Calculated properties

rev-vdW-DF2 gives H1 Li1 Te1 (Pmc21, orthorhombic) (biaxially strained by +2.25% in the (100) plane, cell otherwise fixed) an effective mass of electrons of 0.44 m_0.

DFT (r2SCAN) gives the potassium sodium strontium chloride KNaSr2Cl6 (R3, rhombohedral) (biaxially strained by -2.4% in the (10-10) plane, cell otherwise fixed) an effective mass of electrons of 0.45 m_0.

hybrid DFT (HSE06) gives Ge1 Hf1 N2 O1 (Cc, monoclinic) (-1.5% equibiaxial strain in (001)) an effective mass of electrons of 0.57 m_0.

DFT-PBEsol gives Cd5ZnSSe5 (P3m1) (-2% biaxial strain in the (0001) plane) an effective mass of electrons of 0.06 m_0.

PBEsol+D3(BJ) predicts that CdZn4S2Se3 (Imm2) (-2% biaxial strain in the (100) plane) has an effective mass of electrons of 0.13 m_0.

DFT (LDA) gives I1 O1 Y1 (R-3m, rhombohedral) (-1.2% equibiaxial strain in (0001)) an effective mass of electrons of 1.27 m_0.

BEEF-vdW predicts that the sodium lutetium telluride NaLuTe2 (P63/mmc, hexagonal) has an effective mass of electrons of 0.50 m_0.

r2SCAN+D3(BJ) predicts that CH6BF4N3 (R3m) (at 6 GPa) has an effective mass of electrons of 2.01 m_0.